DFT results

ZnBeO₂ [I-42d, tetragonal] by PBEsol on HSE06 bands+SOC → directionally averaged electron mobility at 300 K 179.4 cm²/(V s), ab-plane electron mobility μe at T = 300 K 191.4 cm²/(V s), electron mobility (∥ c, 300 K) 155.4 cm²/(V s), electron mobility at 300 K averaged over directions in the strained plane 173.4 cm²/(V s), out-of-plane electron mobility at 300 K under in-plane strain 191.4 cm²/(V s)